Computed values

## Co substituting for Al at the Σ5 (210)[001] symmetric tilt grain boundary in CsCl-type RuAl, substituting on the most open Al site, one solute atom per 1.19 nm²
DFT (r2SCAN) results
remark: not checked against measurements
solute segregation energy, referenced to a substitutional site in bulk RuAl (negative values favour segregation): -0.08 eV

## [Te(C6H6O7)(OH)2(H2O)](aq), distorted octahedral, singlet, ligand bound by 1 alcohol O and 2 carboxyl O, protonated at carboxyl O ×2; ligand, in any protonation state: citrate
B3LYP-D4/C-PCM with no outer waters results
maximum harmonic frequency ω_max: 3831 cm-1

## reaction Al(EtCp)Cl2* → Al(EtCp)Cl* + Cl* on Al-terminated Ni2Al3(10-11)
optB88-vdW//rev-vdW-DF2 results
remark: the same calculation in rev-vdW-DF2 missed its lab check
activation energy from the adsorbed reactant: 0.26 eV
ETS relative to the gas-phase reactant: -2.43 eV

## Si(111), with one Cl on each top Si atom, one impact of a neutral 25 eV Ar atom, incident along the normal, on a line that passes 1.72 Å from Cl 2.1 Å above the top and 1.72 Å from Si at the top, slab at 0 K, depths below the host's highest atom, negative above it
r2SCAN molecular dynamics results
remark: one trajectory, not a mean
kinetic energy of the target slab 1.2 fs into the simulation: 0.00 eV
kinetic energy of the target slab 7.1 fs into the simulation: 0.00 eV
kinetic energy of the target slab 13 fs into the simulation: 0.00 eV
kinetic energy of the target slab 19.1 fs into the simulation: 0.12 eV
kinetic energy of the target slab 25.7 fs into the simulation: 1.22 eV
kinetic energy of the target slab 32.9 fs into the simulation: 3.88 eV

## H3PO4-facilitated splitting of the Si–N linkage of SiF3-NHSi(OH)3 (a molecular model of silicon nitride) by water in aqueous media, 3 further explicit waters, etchant at 1 mol/L, associative path
ωB97M-V/C-PCM//B3LYP-D4 results
remark: this method missed its lab check
ΔG of the reactant complex vs. separated reactants (25 °C): 19.4 kJ/mol
ΔG_TS1 relative to the sum of the isolated reactants (Si–O bond making, T = 25 °C): 34.2 kJ/mol
free-energy difference at 25 °C (first intermediate, an adduct, minus separated reactants): 15.1 kJ/mol
ΔG of TS2 vs. separated reactants (H transfer, 25 °C): 34.7 kJ/mol
ΔG(IM2) relative to isolated reactants (adduct, T = 25 °C): -9.9 kJ/mol
ΔG(TS3, Si–O formation) vs. separated reactants at 25 °C: 9.1 kJ/mol

## inverse spinel SnZn2O4 [P4122], Sc_Zn center, on the 4a site with 6 O neighbours at a mean 2.13 Å
DFT (r2SCAN) results
dNN(Sc–O) at q = +1: 2.05 Å
Sc displacement from the ideal lattice site, charge state +1: 0.00 Å

## hydroxylated tetragonal SrTiO3(001) (SrO termination, reconstructed) with Sr-Sr bridging OH and lattice OH, after adsorbing 5.0 HF per nm², reaction HF(g) → HF(surface, split or whole), 1.21 nm² cell
RPBE//r2SCAN+rVV10 results
remark: not checked against measurements; a rebuilt layer, which a real surface needn't reach
avg. reaction energy, zero to current coverage: -1.23 eV
mean ΔE_rxn from 3.3 nm⁻² up to this coverage: -1.20 eV

## interstitial Fe in amorphous Si3N4, charge 0, mean over cells
HSE06 on r2SCAN geometries results
remark: not checked against measurements; a learned potential made the glass; charge or spin leaves the guest in some cells; the guest binds to a flaw of the glass in some cells; an electronic state is unsure; a lower path may be missing
effective migration barrier over 10 Å, measured from the lowest site: 3.05 eV

## α-cristobalite SiO2(101) with 4.9 single silanols per nm², band of the Mo-H stretch of MoH bonded to three Cl and O (one mode per cell) at the reacting site after the step O-MoCl4* + SiH4 → O-MoHCl3* + SiH3Cl (earlier: MoCl5 binds at O-H and loses Cl as HCl), 1.6 nm² cell
rev-vdW-DF2 results
remark: not checked against measurements; the product may have lower forms
absolute IR intensity A per cell (E-field perpendicular to the surface): 4.1 km/mol

## a-InGaZnO (In:Ga:Zn = 3:2:1), O atom (bonded to 3 In and 1 Ga; 3.10 Å from the defect) at an O vacancy holding one H (charge +1; as H on metal; the missing O was bonded to 4 In; nearest metals In at 2.0 Å, In at 2.2 Å, In at 2.2 Å, In at 2.3 Å and Ga at 3.3 Å)
HSE06 on r2SCAN geometries results
remark: such values missed their lab check; a learned potential made the glass; the sign means little, as η is near 1
¹⁷O quadrupolar coupling constant C_Q: 2.27 MHz

## product complex of the gas-phase ligand exchange MoCp2Cl2 + BH3 → MoHCp2Cl + BH2Cl, singlet
PBE0-D3(BJ)//ωB97X-D3(BJ) results
remark: not checked against measurements
relative enthalpy ΔH at 298 K (isolated reactants taken as zero): -127.8 kJ/mol

## the reaction SiH3N(CH3)2* → N(CH3)2* + SiH3* on Si-terminated IrSi(011) (axes b < a < c) precovered with 7.6 Si per nm², 1.57 nm² cell
harmonic transition-state theory on optB88-vdW//rev-vdW-DF2 results
remark: the same calculation in rev-vdW-DF2 missed its lab check on clean surfaces' barriers; may be too fast, as any rise to the separated fragments isn't counted
log10(kf/s⁻¹) at 200 °C: 8.7
log10(kf/s⁻¹) at 300 °C: 9.3
log10(kf/s⁻¹) at 400 °C: 9.8
log10 of the reactive sticking coefficient at 300 °C: -0.4